DFT results

hydroxylated (-111) facet of m-HfO2 bearing 2.3 terminal and 2.3 bridging OH groups plus 2.3 adsorbed H2O per nm², surface O atom (bonded to H and Hf, and to Ti of the adsorbate; donating an H bond to O; 0.1 Å below the adsorbate-free surface's top heavy atom) beside the adsorbed product of the step O-H* + Ti(OiPr)4 → O-Ti(OiPr)3* + iPrOH, coverage 0.76 × 10¹⁴ cm⁻² by r²SCAN+rVV10 (remark: the product may have lower forms) -> O–H bond length 0.99 angstrom, O–Hf bond length 2.16 angstrom, O–Ti bond length to the adsorbate 1.94 angstrom, H···O hydrogen-bond length (as donor) 1.76 angstrom